Calculated properties

crystal  system  theory  remark  r_min(E = 10 eV) [angstrom]
free pair of neutral technetium and rhenium atoms  head-on approach along the lowest potential curve found, at the stated c.m. energy  scalar-relativistic MP2  not checked against measurements; lacks spin-orbit coupling, which matters here; far from CCSD(T), as second order isn't enough  1.497